First-principles data

ordered In0.5Al0.5N [Pmc2_1] was studied in AFQMC on cohesion (with the RPA's size correction), where its auxiliary-field QMC cohesive energy E_coh equals 4.80 eV per atom and its fraction of the cohesive energy due to electron correlation equals 44.1 %.